DFT results

We ran r2SCAN on V-phase Ni<sub>4</sub>Ti<sub>4</sub>Si<sub>7</sub> and found that its heat of formation is -0.7 eV/atom.

We ran HSE06 on Cs<sub>2</sub>AcN<sub>3</sub>Te<sub>2</sub> [P-3m1] and found that its calculated band-gap energy is 2.7 eV.

When SnRhHf [P-62c] is calculated with r2SCAN, the heat of formation is -0.8 eV/atom.

When Rb2HfO3 [Cmc21] is calculated with r2SCAN+rVV10, the cell volume per atom is 23 Å³ per atom.

We ran r2SCAN+U on InNiO<sub>3</sub> [Cmcm] and found that its cell volume per atom is 11 Å³ per atom.

When Föppl-structure lithium peroxide is calculated with r2SCAN+rVV10, the heat of formation is -1.6 eV/atom. Experimentally, it has a formation enthalpy of -634.3 kJ/mol, or -1.644 eV/atom (298.15 K).

We ran r2SCAN+rVV10 on Sr3CaO4 [R-3m] and found that its net magnetic moment μ is 0.0 μ_B/atom.

We ran r2SCAN on tau-manganese aluminum and found that its net magnetic moment μ is 0.0 μ_B/atom.

When MgPo (magnesium polonide) [F-43m] (temperature: 300) is calculated with r2SCAN, the largest eigenvalue of κ<sub>lat</sub> (r2SCAN, phonon BTE, T = 300 K) is 10.44 W/m-K, the isotopically pure average lattice thermal conductivity at room temperature (r2SCAN, BTE) is 10.46 W/m-K, the fractional four-phonon contribution to the inverse lifetime of heat-carrying phonons at room temperature from Boltzmann transport theory at the r2SCAN level is 21 %, the phonon MFP at 50% of cumulative κ<sub>L</sub> at room temperature from the Boltzmann transport equation with r2SCAN is 427.7 nm, the a-axis lattice thermal conductivity at room temperature (r2SCAN, phonon BTE) is 10.44 W/m-K and the b-axis lattice thermal conductivity at room temperature from the Boltzmann transport equation with r2SCAN is 10.44 W/m-K.

When V<sub>3</sub>B<sub>2</sub> [P4/mbm] is calculated with PBE, the shear modulus is 201 GPa and the Young's modulus E is 479 GPa.

When FeTiSi [P-62m] is calculated with r2SCAN, the bulk modulus B is 158 GPa.

When PtNiNb [P4<sub>2</sub>nm] is calculated with r2SCAN, the cell volume per atom is 15 Å³ per atom.